Simulation summary

Within r2SCAN+SOC, the (001) surface of La2HfZrPt2 (Ibam) (7.0 Å film) is found to have a theoretical energy gap of 0.00 eV.

Within r2SCAN+D3(BJ)+SOC, a two-dimensional crystal of TaWS4 (#59) (3 layers) is found to have a theoretical energy gap of 0.00 eV.

Within HSE06, a (100)-oriented CsK2CdF5 surface (#71) (8.7 Å film) is found to have a theoretical energy gap of 5.98 eV.

The (101) surface of RhGa4 (P-421c) (7.9 Å film) was studied in LDA, where its theoretical energy gap equals 0.00 eV.

Within r²SCAN, a (110)-oriented TiMnPtAl surface (#216) (4.2 Å film) (remark: doubtful) is found to have a theoretical energy gap of 0.00 eV.

Within PBEsol, a (100)-oriented NiCu surface (#62) (3.5 Å film) is found to have a theoretical energy gap of 0.00 eV.

a (010)-oriented Bi2AsS2 surface (#12) (4.0 Å film) was studied in HISS, where its theoretical energy gap equals 1.79 eV.

a (101)-oriented Mn2FeB2 surface (#127) (5.1 Å film) was studied in PBEsol, where its theoretical energy gap equals 0.00 eV.